Calculated properties

We ran LAK on r2SCAN geometries on an O atom (bonded to 1 In and 3 Ga; to 1 In and 2 Ga without the defect; 2.61 Å from the defect) at interstitial H (charge -1; as H on metal; nearest metals Ga at 1.7 Å, Ga at 2.0 Å, In at 3.1 Å, In at 3.1 Å and In at 3.3 Å) in amorphous In-Ga oxide (In:Ga = 1:1) (remark: such values missed their lab check; a learned potential made the glass; usually not the lowest form at this charge) and found that its electric quadrupole coupling constant C_Q of the O-17 nucleus is 3.76 MHz.

When an O atom (bonded to 4 In at 2.07 to 2.32 Å) in amorphous In-Ga-Zn-O (In:Ga:Zn = 3:2:1) (quenched structure 3, no defects) is calculated with r2SCAN meta-GGA (remark: such values missed their lab check; a learned potential made the glass), the electric quadrupole coupling constant C_Q of the O-17 nucleus is 2.66 MHz and the electric field gradient asymmetry parameter is 0.55.